## BeCdSn₂P₄ (space group I4̄)
DFT-LDA results
remark: doubtful: it includes the strain energy of another functional's geometry
formation energy from the elements: -0.13 eV/atom

## Cu₈Al (space group I4/mmm)
optPBE-vdW results
DOS near EF (about ±0.2 eV): 0.309 states/eV per atom

## Pb₃CdTe₂S₂ (space group Pmmm)
r2SCAN meta-GGA results
largest normal-mode wavenumber at the simulation cell's Brillouin-zone center: 159.8 cm^-1

## La₃YBi₄ (space group Cmmm), +6.75% shear deformation between [100] and [001]
r2SCAN meta-GGA results
remark: without LO-TO splitting
highest Γ-point phonon frequency: 159 cm^-1

## Mg₂PbO₄ (space group Fd3̄m)
HSE06 hybrid DFT results
B0: 144 GPa

## CuHg2AlTe4 (space group I-4)
mBEEF results
remark: doubtful: it includes the strain energy of another functional's geometry
formation energy from the elements: -0.36 eV/atom

## VAu (space group P4/mmm)
HSE06 hybrid DFT results
DOS near EF (about ±0.2 eV): 0.743 states/eV per atom
average electron speed at the Fermi level: 4.199 10⁵ m/s

## AlAu₂Cu₉ (space group P3̄m1)
EAM (force field) results
isotropic shear modulus μ (Hill approximation): 21.22 GPa
isotropic Young's modulus in the Voigt–Reuss–Hill (VRH) scheme: 59.46 GPa
largest normal-mode wavenumber at the simulation cell's Brillouin-zone center: 284.5 cm^-1
enthalpy of mixing ΔH_mix from the Pm3̄m end members AuCu₃ and AlCu₃: -1.252 meV/atom
Poisson's ratio (Voigt–Reuss–Hill average): 0.401
polycrystalline longitudinal sound velocity: 3.515 km/s

## wurtzite MgSe (space group P63mc)
HSE06 hybrid DFT results
remark: without LO-TO splitting
highest Γ-point phonon frequency: 293 cm^-1

## AgCuGa2Se4 (space group I-42m)
r2SCAN meta-GGA results
remark: doubtful
lattice thermal conductivity perpendicular to the c axis at 300 K: 2.707 W/(m K)

## Sn₃PbSi₂ (space group Imm2)
PET-OMat-S (machine-learned potential) results
V/N: 31.8 Å3/atom

## PtGeTe (space group Pmn21)
WC results
DOS near EF (about ±0.2 eV): 0.172 states/eV per atom